Relaxed structures from a DFT study of the etch step (*NH)2(*O)Si(OH) + HF(g) + H2O(g) → (*NH)2(*O)SiF + H2O(g) + H2O(g) (HF replacing OH, with H2O as the proton's relay) on amorphous Si2N2O with 1.7 NH2, 3.4 OH and 3.4 NH per nm²

They can include metastable forms, forms that only their symmetry keeps from distorting, and reference structures, such as a clean host or a free molecule. Many lattices were held, and may come from another functional. Learned potentials proposed many of the starting structures, and made any amorphous part.

A slab (1 F, 27 H, 38 N, 19 O and 35 Si atoms), relaxed in r2SCAN+rVV10 with the first 43 atoms held:
120
Lattice="10.922 0 0 0.0679 10.7905 0 0 0 27.5" pbc="T T F"
H 0.708 9.594 6
H 10.115 7.177 6.79
N 0.896 10.101 6.853
H 7.609 5.787 6.981
H 4.85 7.588 7.139
H 3.106 3.447 7.18
H 0.412 4.178 7.151
H 6.426 8.573 7.28
H 3.903 5.499 7.486
H 7.761 3.693 7.649
O 9.733 1.228 7.785
H 4.053 0.94 7.923
N 7.094 8.241 7.956
Si 10.594 10.637 7.956
N 2.712 3.195 8.079
Si 4.576 6.609 8.206
Si 7.427 6.565 8.23
Si 10.137 7.73 8.165
N 9.49 9.339 8.226
N 7.232 0.273 8.261
Si 1.631 9.395 8.302
H 3.095 9.39 8.338
N 7.762 3.069 8.437
Si 1.142 3.917 8.402
H 6.286 0.528 8.525
Si 8.35 1.501 8.583
N 0.922 7.84 8.628
Si 3.59 1.934 8.909
Si 7.85 9.495 8.861
N 6.018 6.035 9.082
N 8.939 6.819 9.06
N 0.775 10.541 9.269
N 3.588 7.161 9.469
O 0.424 2.97 9.571
N 1.164 5.246 9.554
Si 1.85 6.815 9.665
O 4.874 2.335 9.835
O 2.588 1.441 10.069
Si 8.107 3.356 10.133
N 8.503 1.684 10.305
N 9.365 4.446 10.44
Si 9.002 6.091 10.548
Si 0.161 4.258 10.594
Si 1.461 0.435 10.605
N 7.652 9.656 10.613
Si 6.164 5.468 10.732
N 6.681 3.828 10.961
Si 3.838 7.175 11.183
Si 7.762 0.537 11.252
Si 5.544 2.581 11.306
O 10.342 6.603 11.285
N 2.108 7.256 11.346
O 2.459 10.033 11.266
N 7.526 6.309 11.394
O 4.795 5.887 11.5
N 0.435 1.03 11.879
N 6.259 1.112 11.963
O 4.412 8.377 12.119
Si 1.814 8.78 12.065
N 0.143 9.102 12.072
O 4.576 3.381 12.334
N 0.438 4.009 12.307
Si 7.97 9.205 12.322
N 8.8 10.728 12.531
Si 10.442 7.629 12.553
Si 10.467 10.605 12.673
Si 0.826 2.408 12.862
Si 8.023 6.409 13.034
N 8.842 7.912 12.972
N 2.446 2.22 13.324
Si 5.936 0.173 13.441
N 6.645 9.329 13.423
Si 3.618 3.426 13.628
Si 4.008 8.96 13.643
Si 10.788 5.049 13.693
N 9.012 5.147 13.746
N 0.392 6.721 13.687
N 2.333 8.67 13.708
N 4.323 10.676 13.748
O 10.867 2.114 14.228
O 3.061 4.771 14.287
N 6.907 6.447 14.307
O 10.716 10.442 14.31
Si 3.248 1.115 14.378
O 6.626 1.017 14.671
Si 6.458 8.093 14.715
Si 1.43 7.619 14.761
N 4.372 2.417 14.881
O 6.765 3.748 14.919
N 4.786 8.188 14.932
Si 7.754 5.046 14.981
N 0.597 4.464 15.116
Si 0.319 0.871 15.2
Si 6.042 2.358 15.371
H 4.241 7.446 15.379
H 10.832 9.066 15.438
N 2.019 0.64 15.507
H 10.891 4.043 15.788
Si 2.102 4.987 15.804
N 2.407 6.687 15.818
O 0.54 8.461 15.858
H 2.228 10.521 15.948
H 3.758 3.252 15.968
O 7.343 8.548 16.017
H 7.763 7.824 16.493
O 3.253 3.914 16.607
N 8.34 5.21 16.566
H 9.584 0.903 16.691
O 10.543 0.991 16.661
H 9.251 5.617 16.734
H 2.198 7.035 16.751
N 6.307 2.176 17.046
H 2.827 3.36 17.344
H 8.103 4.528 17.27
H 6.188 1.25 17.436
H 2.036 1.537 17.369
F 1.389 4.988 17.36
H 5.95 2.869 17.689
O 2.168 2.152 18.117
H 1.276 2.426 18.362

A slab (1 F, 27 H, 38 N, 19 O and 35 Si atoms), relaxed in r2SCAN+rVV10 with the first 43 atoms held:
120
Lattice="10.922 0 0 0.0679 10.7905 0 0 0 27.5" pbc="T T F"
H 0.708 9.594 6
H 10.115 7.177 6.79
N 0.896 10.101 6.853
H 7.609 5.787 6.981
H 4.85 7.588 7.139
H 3.106 3.447 7.18
H 0.412 4.178 7.151
H 6.426 8.573 7.28
H 3.903 5.499 7.486
H 7.761 3.693 7.649
O 9.733 1.228 7.785
H 4.053 0.94 7.923
N 7.094 8.241 7.956
Si 10.594 10.637 7.956
N 2.712 3.195 8.079
Si 4.576 6.609 8.206
Si 7.427 6.565 8.23
Si 10.137 7.73 8.165
N 9.49 9.339 8.226
N 7.232 0.273 8.261
Si 1.631 9.395 8.302
H 3.095 9.39 8.338
N 7.762 3.069 8.437
Si 1.142 3.917 8.402
H 6.286 0.528 8.525
Si 8.35 1.501 8.583
N 0.922 7.84 8.628
Si 3.59 1.934 8.909
Si 7.85 9.495 8.861
N 6.018 6.035 9.082
N 8.939 6.819 9.06
N 0.775 10.541 9.269
N 3.588 7.161 9.469
O 0.424 2.97 9.571
N 1.164 5.246 9.554
Si 1.85 6.815 9.665
O 4.874 2.335 9.835
O 2.588 1.441 10.069
Si 8.107 3.356 10.133
N 8.503 1.684 10.305
N 9.365 4.446 10.44
Si 9.002 6.091 10.548
Si 0.161 4.258 10.594
Si 1.461 0.437 10.608
N 7.649 9.657 10.611
Si 6.161 5.463 10.726
N 6.685 3.827 10.954
Si 3.835 7.176 11.188
Si 7.762 0.537 11.253
Si 5.562 2.568 11.295
O 10.34 6.6 11.291
N 2.103 7.251 11.35
O 2.454 10.029 11.265
N 7.521 6.31 11.376
O 4.794 5.888 11.497
N 0.444 1.04 11.892
N 6.26 1.106 11.96
Si 1.808 8.778 12.066
N 0.137 9.106 12.068
O 4.385 8.368 12.151
O 4.589 3.376 12.303
N 0.422 4.017 12.325
Si 7.953 9.211 12.325
Si 10.416 7.643 12.546
N 8.8 10.727 12.529
Si 10.466 10.612 12.676
Si 0.846 2.414 12.876
Si 7.986 6.411 13.019
N 8.819 7.91 12.963
N 2.458 2.245 13.365
N 6.629 9.329 13.421
Si 5.925 0.178 13.451
Si 3.715 3.355 13.639
Si 10.718 5.079 13.686
N 8.969 5.156 13.742
N 0.355 6.743 13.703
N 2.307 8.678 13.721
Si 3.987 8.979 13.669
N 4.308 10.687 13.751
O 3.231 4.803 14.208
O 10.912 2.137 14.273
N 6.837 6.44 14.254
O 10.73 10.459 14.302
Si 3.265 1.131 14.442
O 6.646 1.003 14.669
Si 6.452 8.091 14.72
Si 1.354 7.692 14.77
N 4.414 2.399 14.881
O 6.783 3.73 14.887
Si 7.698 5.077 14.993
N 4.782 8.237 14.968
N 0.57 4.559 15.141
Si 0.342 0.856 15.233
Si 6.062 2.346 15.39
H 0.34 3.619 15.434
Si 2.175 5.04 15.443
N 2.024 0.664 15.531
H 4.272 7.545 15.507
H 10.74 9.08 15.546
N 2.311 6.685 15.794
H 4.974 5.421 15.908
O 0.487 8.481 15.908
O 7.396 8.468 15.998
H 2.293 10.739 16.222
H 7.825 7.691 16.389
N 8.407 5.396 16.506
H 9.414 5.305 16.566
H 9.548 0.906 16.652
O 10.511 0.948 16.663
F 2.64 4.191 16.722
O 5.473 5.688 16.689
H 2.116 6.922 16.762
N 6.396 2.13 17.042
H 7.947 5.073 17.344
H 6.357 1.18 17.385
H 5.104 5.173 17.429
H 6.021 2.766 17.734
H 3.734 3.726 18.255
O 4.535 3.96 18.745
H 4.235 4.26 19.608

A slab (1 F, 27 H, 38 N, 19 O and 35 Si atoms), relaxed in r2SCAN+rVV10 with the first 43 atoms held:
120
Lattice="10.922 0 0 0.0679 10.7905 0 0 0 27.5" pbc="T T F"
H 0.708 9.594 6
H 10.115 7.177 6.79
N 0.896 10.101 6.853
H 7.609 5.787 6.981
H 4.85 7.588 7.139
H 3.106 3.447 7.18
H 0.412 4.178 7.151
H 6.426 8.573 7.28
H 3.903 5.499 7.486
H 7.761 3.693 7.649
O 9.733 1.228 7.785
H 4.053 0.94 7.923
N 7.094 8.241 7.956
Si 10.594 10.637 7.956
N 2.712 3.195 8.079
Si 4.576 6.609 8.206
Si 7.427 6.565 8.23
Si 10.137 7.73 8.165
N 9.49 9.339 8.226
N 7.232 0.273 8.261
Si 1.631 9.395 8.302
H 3.095 9.39 8.338
N 7.762 3.069 8.437
Si 1.142 3.917 8.402
H 6.286 0.528 8.525
Si 8.35 1.501 8.583
N 0.922 7.84 8.628
Si 3.59 1.934 8.909
Si 7.85 9.495 8.861
N 6.018 6.035 9.082
N 8.939 6.819 9.06
N 0.775 10.541 9.269
N 3.588 7.161 9.469
O 0.424 2.97 9.571
N 1.164 5.246 9.554
Si 1.85 6.815 9.665
O 4.874 2.335 9.835
O 2.588 1.441 10.069
Si 8.107 3.356 10.133
N 8.503 1.684 10.305
N 9.365 4.446 10.44
Si 9.002 6.091 10.548
Si 0.161 4.258 10.594
Si 1.46 0.438 10.606
N 7.651 9.657 10.611
Si 6.163 5.466 10.73
N 6.685 3.828 10.954
Si 7.764 0.535 11.249
Si 3.836 7.174 11.188
Si 5.569 2.563 11.289
O 10.342 6.598 11.288
N 2.105 7.253 11.348
O 2.457 10.036 11.269
N 7.521 6.312 11.39
O 4.793 5.883 11.498
N 0.431 1.039 11.879
N 6.263 1.102 11.957
N 0.138 9.104 12.047
O 4.393 8.373 12.14
Si 1.809 8.78 12.062
O 4.605 3.345 12.319
N 0.419 4.012 12.323
Si 7.959 9.217 12.325
Si 10.427 7.642 12.54
N 8.801 10.734 12.528
Si 10.467 10.605 12.661
Si 0.825 2.408 12.87
Si 7.998 6.43 13.034
N 8.832 7.922 12.961
N 2.445 2.219 13.331
N 6.643 9.349 13.431
Si 5.925 0.188 13.451
Si 3.666 3.365 13.604
Si 10.732 5.077 13.694
N 8.978 5.154 13.735
N 0.362 6.743 13.698
N 2.307 8.678 13.715
Si 3.986 8.971 13.662
N 4.312 10.685 13.757
O 3.156 4.814 14.096
O 10.904 2.126 14.272
N 6.891 6.486 14.313
O 10.733 10.439 14.283
Si 3.236 1.115 14.418
O 6.59 1.064 14.674
Si 6.451 8.132 14.738
O 6.719 3.786 14.79
Si 1.372 7.672 14.771
N 4.335 2.428 14.92
N 4.771 8.207 14.949
Si 7.721 5.07 14.976
N 0.577 4.568 15.145
Si 0.326 0.837 15.222
Si 6.004 2.432 15.338
Si 2.21 5.011 15.443
H 4.266 7.454 15.41
N 2.011 0.659 15.522
H 0.305 3.668 15.515
H 10.737 9.034 15.549
N 2.341 6.666 15.782
O 0.509 8.467 15.911
O 7.345 8.652 16.003
H 2.278 10.719 16.2
H 3.285 3.325 16.334
N 8.367 5.055 16.547
H 9.553 0.63 16.63
O 10.482 0.885 16.646
H 9.332 5.357 16.619
O 2.784 4.097 16.677
H 2.18 6.911 16.755
H 7.174 8.124 16.796
N 6.275 2.47 17.046
H 7.21 2.803 17.277
H 7.805 5.511 17.259
F 6.062 6.614 17.433
H 6.095 1.615 17.56
H 4.069 4.594 17.842
H 5.569 5.791 17.8
H 5.427 3.854 17.867
O 4.96 4.649 18.244

A slab (1 F, 27 H, 38 N, 19 O and 35 Si atoms), relaxed in r2SCAN+rVV10 with the first 43 atoms held:
120
Lattice="10.922 0 0 0.0679 10.7905 0 0 0 27.5" pbc="T T F"
H 0.708 9.594 6
H 10.115 7.177 6.79
N 0.896 10.101 6.853
H 7.609 5.787 6.981
H 4.85 7.588 7.139
H 3.106 3.447 7.18
H 0.412 4.178 7.151
H 6.426 8.573 7.28
H 3.903 5.499 7.486
H 7.761 3.693 7.649
O 9.733 1.228 7.785
H 4.053 0.94 7.923
N 7.094 8.241 7.956
Si 10.594 10.637 7.956
N 2.712 3.195 8.079
Si 4.576 6.609 8.206
Si 7.427 6.565 8.23
Si 10.137 7.73 8.165
N 9.49 9.339 8.226
N 7.232 0.273 8.261
Si 1.631 9.395 8.302
H 3.095 9.39 8.338
N 7.762 3.069 8.437
Si 1.142 3.917 8.402
H 6.286 0.528 8.525
Si 8.35 1.501 8.583
N 0.922 7.84 8.628
Si 3.59 1.934 8.909
Si 7.85 9.495 8.861
N 6.018 6.035 9.082
N 8.939 6.819 9.06
N 0.775 10.541 9.269
N 3.588 7.161 9.469
O 0.424 2.97 9.571
N 1.164 5.246 9.554
Si 1.85 6.815 9.665
O 4.874 2.335 9.835
O 2.588 1.441 10.069
Si 8.107 3.356 10.133
N 8.503 1.684 10.305
N 9.365 4.446 10.44
Si 9.002 6.091 10.548
Si 0.161 4.258 10.594
Si 1.459 0.44 10.607
N 7.649 9.656 10.612
Si 6.16 5.464 10.726
N 6.685 3.827 10.954
Si 7.763 0.536 11.25
Si 3.835 7.176 11.187
Si 5.568 2.563 11.292
O 10.34 6.599 11.291
N 2.104 7.252 11.349
O 2.453 10.034 11.268
N 7.519 6.31 11.377
O 4.792 5.885 11.497
N 0.438 1.042 11.89
N 6.265 1.105 11.958
N 0.132 9.104 12.049
O 4.394 8.375 12.138
Si 1.803 8.778 12.062
O 4.608 3.357 12.319
N 0.414 4.013 12.328
Si 7.955 9.216 12.329
Si 10.417 7.644 12.543
N 8.801 10.732 12.529
Si 10.466 10.607 12.664
Si 0.834 2.413 12.881
Si 7.985 6.415 13.019
N 8.818 7.913 12.962
N 2.454 2.232 13.346
N 6.642 9.351 13.439
Si 5.936 0.2 13.462
Si 3.689 3.367 13.622
Si 10.726 5.083 13.698
N 8.97 5.163 13.745
N 0.356 6.75 13.7
N 2.306 8.683 13.714
Si 3.986 8.983 13.655
N 4.321 10.691 13.753
O 3.187 4.814 14.133
O 10.919 2.122 14.292
N 6.843 6.454 14.264
O 10.735 10.436 14.287
Si 3.26 1.126 14.421
O 6.611 1.069 14.675
Si 6.441 8.105 14.713
Si 1.369 7.678 14.771
N 4.367 2.428 14.912
N 4.766 8.214 14.946
O 6.83 3.746 15.014
Si 7.719 5.108 15.009
N 0.579 4.574 15.143
Si 0.355 0.821 15.217
Si 6.013 2.39 15.436
H 4.241 7.459 15.385
N 2.038 0.625 15.511
H 0.305 3.667 15.493
Si 2.211 5.011 15.454
H 10.734 9.047 15.565
N 2.337 6.672 15.778
O 0.505 8.469 15.914
O 7.347 8.497 16.014
H 2.306 10.631 16.125
H 3.421 3.476 16.52
H 7.607 7.732 16.548
N 8.277 5.498 16.567
H 9.175 5.972 16.578
O 10.588 0.858 16.683
O 2.702 4.101 16.727
H 9.69 1.196 16.799
H 2.192 6.915 16.753
N 6.11 2.301 17.128
H 8.309 4.757 17.26
H 5.721 1.498 17.601
H 6.976 2.572 17.578
H 1.375 3.401 17.823
H 0.727 1.999 17.905
F 9.202 3.013 17.855
H 10.177 3.089 18.053
O 0.687 2.889 18.294

A slab (1 F, 27 H, 38 N, 19 O and 35 Si atoms), relaxed in r2SCAN+rVV10 with the first 43 atoms held:
120
Lattice="10.922 0 0 0.0679 10.7905 0 0 0 27.5" pbc="T T F"
H 0.708 9.594 6
H 10.115 7.177 6.79
N 0.896 10.101 6.853
H 7.609 5.787 6.981
H 4.85 7.588 7.139
H 3.106 3.447 7.18
H 0.412 4.178 7.151
H 6.426 8.573 7.28
H 3.903 5.499 7.486
H 7.761 3.693 7.649
O 9.733 1.228 7.785
H 4.053 0.94 7.923
N 7.094 8.241 7.956
Si 10.594 10.637 7.956
N 2.712 3.195 8.079
Si 4.576 6.609 8.206
Si 7.427 6.565 8.23
Si 10.137 7.73 8.165
N 9.49 9.339 8.226
N 7.232 0.273 8.261
Si 1.631 9.395 8.302
H 3.095 9.39 8.338
N 7.762 3.069 8.437
Si 1.142 3.917 8.402
H 6.286 0.528 8.525
Si 8.35 1.501 8.583
N 0.922 7.84 8.628
Si 3.59 1.934 8.909
Si 7.85 9.495 8.861
N 6.018 6.035 9.082
N 8.939 6.819 9.06
N 0.775 10.541 9.269
N 3.588 7.161 9.469
O 0.424 2.97 9.571
N 1.164 5.246 9.554
Si 1.85 6.815 9.665
O 4.874 2.335 9.835
O 2.588 1.441 10.069
Si 8.107 3.356 10.133
N 8.503 1.684 10.305
N 9.365 4.446 10.44
Si 9.002 6.091 10.548
Si 0.161 4.258 10.594
Si 1.458 0.439 10.607
N 7.653 9.654 10.612
Si 6.161 5.464 10.727
N 6.687 3.827 10.954
Si 7.766 0.533 11.25
Si 3.834 7.176 11.189
Si 5.572 2.56 11.286
O 10.336 6.603 11.296
N 2.102 7.253 11.349
O 2.449 10.032 11.269
N 7.521 6.307 11.382
O 4.793 5.886 11.496
N 0.434 1.041 11.886
N 6.262 1.099 11.95
O 4.39 8.374 12.144
Si 1.802 8.778 12.065
N 0.131 9.104 12.069
O 4.61 3.35 12.311
N 0.412 4.019 12.327
Si 7.954 9.215 12.33
N 8.799 10.731 12.533
Si 10.414 7.641 12.554
Si 10.465 10.611 12.676
Si 0.829 2.416 12.87
Si 7.982 6.413 13.027
N 8.815 7.912 12.972
N 2.448 2.235 13.337
Si 5.919 0.195 13.447
N 6.631 9.35 13.43
Si 3.684 3.37 13.604
Si 10.728 5.076 13.71
N 0.355 6.743 13.709
N 2.305 8.681 13.717
Si 3.982 8.987 13.661
N 8.967 5.159 13.77
N 4.304 10.699 13.752
O 3.174 4.826 14.086
O 10.9 2.144 14.267
N 6.829 6.455 14.259
O 10.727 10.46 14.302
Si 3.24 1.134 14.428
O 6.594 1.062 14.66
Si 6.442 8.106 14.713
Si 1.37 7.68 14.775
N 4.351 2.441 14.916
O 6.723 3.793 14.981
Si 7.697 5.1 15.008
N 4.771 8.237 14.959
Si 0.325 0.867 15.231
N 0.597 4.569 15.155
Si 6.016 2.382 15.423
Si 2.233 5.022 15.429
H 4.249 7.489 15.412
N 2.009 0.673 15.524
H 0.342 3.659 15.511
H 10.771 9.082 15.542
N 2.348 6.676 15.778
O 0.507 8.476 15.912
O 7.355 8.475 16.015
H 2.278 10.742 16.21
H 3.399 3.375 16.316
H 7.809 7.706 16.396
N 8.307 5.45 16.55
H 9.536 0.908 16.658
O 10.498 0.958 16.661
O 2.842 4.114 16.66
H 9.31 5.509 16.667
H 2.218 6.922 16.755
N 6.31 2.159 17.068
H 7.833 5.134 17.388
H 6.197 1.256 17.5
H 6.343 2.919 17.735
H 3.525 4.826 18.001
F 6.354 4.664 18.662
H 5.411 4.953 18.709
O 3.984 5.315 18.732
H 3.561 5.039 19.55

A slab (1 F, 27 H, 38 N, 19 O and 35 Si atoms), relaxed in r2SCAN+rVV10 with the first 43 atoms held:
120
Lattice="10.922 0 0 0.0679 10.7905 0 0 0 27.5" pbc="T T F"
H 0.708 9.594 6
H 10.115 7.177 6.79
N 0.896 10.101 6.853
H 7.609 5.787 6.981
H 4.85 7.588 7.139
H 3.106 3.447 7.18
H 0.412 4.178 7.151
H 6.426 8.573 7.28
H 3.903 5.499 7.486
H 7.761 3.693 7.649
O 9.733 1.228 7.785
H 4.053 0.94 7.923
N 7.094 8.241 7.956
Si 10.594 10.637 7.956
N 2.712 3.195 8.079
Si 4.576 6.609 8.206
Si 7.427 6.565 8.23
Si 10.137 7.73 8.165
N 9.49 9.339 8.226
N 7.232 0.273 8.261
Si 1.631 9.395 8.302
H 3.095 9.39 8.338
N 7.762 3.069 8.437
Si 1.142 3.917 8.402
H 6.286 0.528 8.525
Si 8.35 1.501 8.583
N 0.922 7.84 8.628
Si 3.59 1.934 8.909
Si 7.85 9.495 8.861
N 6.018 6.035 9.082
N 8.939 6.819 9.06
N 0.775 10.541 9.269
N 3.588 7.161 9.469
O 0.424 2.97 9.571
N 1.164 5.246 9.554
Si 1.85 6.815 9.665
O 4.874 2.335 9.835
O 2.588 1.441 10.069
Si 8.107 3.356 10.133
N 8.503 1.684 10.305
N 9.365 4.446 10.44
Si 9.002 6.091 10.548
Si 0.161 4.258 10.594
Si 1.459 0.438 10.608
N 7.651 9.655 10.613
Si 6.163 5.466 10.729
N 6.687 3.828 10.954
Si 3.835 7.177 11.189
Si 7.764 0.535 11.251
Si 5.57 2.563 11.287
O 10.338 6.608 11.288
N 2.104 7.256 11.348
O 2.452 10.034 11.274
N 7.523 6.308 11.39
O 4.794 5.888 11.498
N 0.434 1.04 11.887
N 6.264 1.104 11.96
O 4.394 8.375 12.143
Si 1.808 8.778 12.071
N 0.137 9.108 12.074
O 4.6 3.358 12.3
N 0.418 4.02 12.318
Si 7.956 9.213 12.328
Si 10.422 7.641 12.549
N 8.798 10.731 12.532
Si 10.463 10.612 12.675
Si 0.83 2.421 12.865
Si 7.996 6.416 13.035
N 8.823 7.915 12.97
N 2.448 2.238 13.331
N 6.635 9.344 13.432
Si 5.924 0.188 13.453
Si 3.68 3.38 13.597
Si 10.738 5.075 13.702
N 0.363 6.741 13.698
N 2.313 8.672 13.723
Si 3.988 8.977 13.664
N 8.978 5.155 13.759
N 4.309 10.692 13.758
O 3.188 4.833 14.099
O 10.896 2.142 14.258
N 6.872 6.462 14.296
O 10.71 10.464 14.309
Si 3.243 1.134 14.415
O 6.607 1.045 14.678
Si 6.45 8.108 14.724
Si 1.374 7.665 14.78
N 4.356 2.437 14.896
O 6.722 3.775 14.919
Si 7.718 5.069 15.004
N 4.777 8.219 14.957
N 0.615 4.554 15.122
Si 0.332 0.87 15.213
Si 6.013 2.382 15.391
Si 2.236 5.01 15.445
H 4.245 7.492 15.433
N 2.012 0.677 15.52
H 10.763 9.071 15.503
H 0.285 3.715 15.571
N 2.337 6.667 15.804
O 0.501 8.482 15.894
O 7.353 8.544 16.017
H 2.273 10.711 16.172
H 3.425 3.378 16.297
H 7.755 7.811 16.499
N 8.27 5.251 16.587
H 9.554 0.862 16.665
O 10.51 0.991 16.659
O 2.817 4.063 16.655
H 9.212 5.558 16.815
H 2.072 6.859 16.769
N 6.302 2.188 17.059
H 7.942 4.614 17.299
H 6.222 1.257 17.445
H 5.959 2.869 17.722
H 1.577 3.285 17.743
H 0.304 2.384 17.832
F 10.783 5.465 18.089
O 0.749 3.143 18.244
H 0.134 4.532 18.176
